First-principles data

r2SCAN+rVV10 run on Tl2USb2S6 (P-1), 121Sb Mössbauer spectrum finished: Sb isomer shift relative to InSb = -5.94 mm/s, eQV_zz(Sb) = 8.01 mm/s, zz component of the Sb electric-field-gradient tensor in its principal axis system = -18.3 ×10²¹ V/m², asymmetry parameter of the electric field gradient at Sb = 0.17
r2SCAN run on BaNb2F12 (P1) finished: atomic volume = 16.5 Å^3/atom
r2SCAN run on Mg2B (R3m, no. 160) finished: reflectance at 450 nm = 84 %, reflectance at 550 nm = 84 %, reflectance at 633 nm = 85 %, reflectance at 650 nm = 85 %
r2SCAN run on Ca2Ni4SbAs3 (P-4m2, no. 115) finished: bulk resistivity times mean free path along the axis where the product is largest = 21.1 ×10⁻¹⁶ Ω m²